Calculated properties

vdW-DF-cx run on SnMo₃Te₈ [Pm] finished: density of states within about 0.4 eV of the Fermi energy = 0.530 states/eV per atom
DFT (LDA) run on AlBP₂ [P-6m2] (remark: doubtful: the cell's symmetry or starting geometry may have kept it from a lower structure) finished: density of states within about 0.4 eV of the Fermi energy = 0.313 states/eV per atom
DFT-PBEsol run on ordered Sn₀.₂₅Ge₀.₂₅Si₀.₅Se₂ [Imm2] finished: density of states within about 0.4 eV of the Fermi energy = 0.406 states/eV per atom
WC run on Hf₄Co₇Ge₆ [Im-3m] (remark: doubtful: the average over energy may be far from the value at the Fermi level itself, and can even change the other way) finished: density of states within about 0.4 eV of the Fermi energy = 0.451 states/eV per atom
DFT-PBE run on TiPtSi [Pnma], on the lattice of ZrPtSi finished: density of states within about 0.4 eV of the Fermi energy = 0.575 states/eV per atom
DFT-PBE run on LiMn₂O₃ [C2/c] (remark: not the ground state) finished: density of states within about 0.4 eV of the Fermi energy = 0.352 states/eV per atom, spin polarization ratio near the Fermi energy = -21.68 %, maximum local spin moment = 4.015 Bohr magnetons
DFT (LDA) run on Ta3Ti2WN6 [P3], +2.4% biaxial strain in the (0001) plane, other dimensions held finished: density of states within about 0.4 eV of the Fermi energy = 0.137 states/eV per atom, E_strain = 29.18 meV per atom, average in-plane normal stress (+ tensile, − compressive) = 17.37 GPa
DFT-PBEsol run on PtSe2 [Pa-3] finished: density of states within about 0.4 eV of the Fermi energy = 0.589 states/eV per atom
DFT-PBEsol run on Mo₇CrN₈ [Pmm2], +2.4% biaxial strain in the (001) plane finished: density of states within about 0.4 eV of the Fermi energy = 0.498 states/eV per atom, average in-plane normal stress (+ tensile, − compressive) = 17.39 GPa
WC run on CoPt [P63/mmc], spins alternating (10-10) planes finished: density of states within about 0.4 eV of the Fermi energy = 1.765 states/eV per atom, maximum local spin moment = 1.602 Bohr magnetons; vs measured: CoPt (CuAuI type, P4/mmm): ordered moment = 1.6 μB (for Co, atomically ordered)
SCAN run on TaNb5N6 [P3m1] finished: density of states within about 0.4 eV of the Fermi energy = 0.286 states/eV per atom
DFT-r2SCAN run on WNb₂VO₈ [Pmmm] finished: density of states within about 0.4 eV of the Fermi energy = 0.409 states/eV per atom, spin polarization ratio near the Fermi energy = 40.50 %, maximum local spin moment = 1.785 Bohr magnetons
DFT (LDA) run on In [R-3m] (remark: doubtful) finished: density of states within about 0.4 eV of the Fermi energy = 0.413 states/eV per atom
DFT-PBE run on ordered Ta₀.₅Nb₀.₅C [P-6], at 8 GPa finished: density of states within about 0.4 eV of the Fermi energy = 0.558 states/eV per atom
DFT (LDA) run on Hf₅N₅O₂ [C2/m] finished: density of states within about 0.4 eV of the Fermi energy = 0.125 states/eV per atom
rSCAN run on TaW3S8 [Pmm2], at 4 GPa finished: density of states within about 0.4 eV of the Fermi energy = 0.199 states/eV per atom
DFT-PBE run on MnCu₇Sb₄ [Amm2], +2% uniaxial strain along [001], other dimensions held finished: density of states within about 0.4 eV of the Fermi energy = 0.403 states/eV per atom, spin polarization ratio near the Fermi energy = -15.26 %, maximum local spin moment = 3.219 Bohr magnetons, E_strain = 2.687 meV per atom, uniaxial tensile stress (negative in compression) = 2.725 GPa
PBE+D3(BJ) run on Ta₂WPtSe₈ [P3m1] finished: density of states within about 0.4 eV of the Fermi energy = 0.516 states/eV per atom
DFT-r2SCAN run on ordered Ta₀.₂₅Nb₀.₇₅C [Pmm2], +3.6% biaxial strain in the (100) plane finished: density of states within about 0.4 eV of the Fermi energy = 0.224 states/eV per atom
DFT-r2SCAN run on TaMo₃S₆Se₂ [Pm], +2% biaxial strain in the (001) plane (remark: doubtful) finished: density of states within about 0.4 eV of the Fermi energy = 0.231 states/eV per atom
vdW-DF-C09 run on WTe2 [Pmn21], +2% uniaxial strain along [010] finished: density of states within about 0.4 eV of the Fermi energy = 0.303 states/eV per atom
DFT-PBE run on AuAg₉In₂ [Cmmm] finished: density of states within about 0.4 eV of the Fermi energy = 0.294 states/eV per atom
AM05 run on NaCu₃Ru₂S₆ [C2/m] finished: density of states within about 0.4 eV of the Fermi energy = 0.526 states/eV per atom
rVV10 run on VMo3Te2S6 [Pm], +1.6% uniaxial strain along [100], other dimensions held finished: density of states within about 0.4 eV of the Fermi energy = 0.440 states/eV per atom, E_strain = 2.633 meV per atom, uniaxial tensile stress (negative in compression) = 2.487 GPa
GFN1-xTB (tight binding) run on TaMo₃S₈ [P-6m2], +3% biaxial strain in the (0001) plane, other dimensions held (remark: doubtful: it relaxed to a cell whose proportions differ from the given one's by over 8%) finished: density of states within about 0.4 eV of the Fermi energy = 0.233 states/eV per atom, E_strain = 18.68 meV per atom, average in-plane normal stress (+ tensile, − compressive) = 5.245 GPa
DFT-PBE run on KTe2O6 [Fd-3m] finished: density of states within about 0.4 eV of the Fermi energy = 0.076 states/eV per atom
DFT-PBEsol run on Ge₉Si₂C₅ [Pm] finished: density of states within about 0.4 eV of the Fermi energy = 0.277 states/eV per atom
DFT-PBEsol run on AgNaO [P4/mmm] (remark: doubtful) finished: density of states within about 0.4 eV of the Fermi energy = 0.102 states/eV per atom
DFT-PBE run on Co3Pd [Imm2], no spin (remark: doubtful) finished: density of states within about 0.4 eV of the Fermi energy = 2.674 states/eV per atom, total energy with respect to the ferromagnetically initialised solution = 357.1 meV per Co atom
DFT-PBEsol run on Si₂CGe [Pm], -2.25% biaxial strain in the (001) plane finished: density of states within about 0.4 eV of the Fermi energy = 0.147 states/eV per atom, average in-plane normal stress (+ tensile, − compressive) = -6.344 GPa
DFT-PBE run on Ti₃Ta₃Al₂C₄ [P-3m1] finished: density of states within about 0.4 eV of the Fermi energy = 0.312 states/eV per atom
DFT-PBEsol run on CdSi₄ [Fmmm] finished: density of states within about 0.4 eV of the Fermi energy = 0.318 states/eV per atom, highest Γ-point phonon frequency of the simulation cell = 441.2 cm⁻¹